First-principles data

an interstitial N2 molecule in amorphous Ga-Zn oxide (Ga:Zn = 1:5), at a site beside a void where it rests at charge 0 as an N2 molecule, with N bonded to Zn at 2.43 Å, and N bonded to no metal, Fermi level at the conduction band minimum, against N2 gas
functional: HSE06
remark: a learned potential made the glass; not checked against measurements; without dispersion; one site in one model
E_f (q = 0): 1.46 eV

baddeleyite-type hafnium dioxide, defect pair of a Sr substitutional on Hf and H at an interstitial site, net spin 1 μB at charge +2 and 0 μB at charge +1, in a metastable form at charge +1
functional: DD-r2SCAN
remark: from an extrapolated curve; such values missed their lab check
E_rel (q = +2, from the q = +1 geometry): 1.28 eV
HR factor, q = +2, starting at the q = +1 geometry: 42